Computed values

Formula	Symmetry	System	Method	Result
RbAsN2	I-42d	-	r2SCAN	D_calc 5.06 g/cm^3; cohesive energy 3.24 eV per atom
ordered InSb₀.₂₅P₀.₇₅	P4̄3m, #215	-	r2SCAN+rVV10	V/N 28 Å^3/atom
AgPH2S	P-4	-	r2SCANh	V/N 19 Å^3/atom
PdZn2	P6222	-	r2SCAN	net magnetization 0.0 Bohr magnetons per atom
RhPdBi2	P-3m1	(10-11) surface, slab: large	r2SCAN	r²SCAN adsorption energy of H -0.09 eV
Al₂TeS₄	I4/m, #87	-	r2SCAN	net magnetization 0.0 Bohr magnetons per atom
Cs₃WAsSe₃	Pnma, #62	-	r2SCAN	modulus of rigidity 5 GPa; modulus of elasticity 15 GPa
BaHf(PO4)2	C2/m	S on P's site	the study of a defect in HSE06 (on r2SCAN's structures)	EC − ED of the dopant (HSE06) 2.08 eV; defect acceptor charge transition level (CTL) relative to EV from the HSE06 hybrid functional 4.74 eV; deepest defect energy level above the VBM or below the CBM, whichever is closer (DFT-HSE06) 2.08 eV